We ran HISS on near-interfacial V_O in an amorphous La2O3/SiO2 bilayer, both layers amorphous (d = 0.5 Å from interface 1 into a-La2O3, first shell 2 La / 1 Si) (remark: one site in one model; a nearby site is lower; a lower state of another sort isn't counted; not converged with the cell's size; a lower structure may be missing; the same calculation in HSE06 missed its lab check) and found that its ε(+2/+1) − E_VBM, a-La2O3 is 1.65 eV.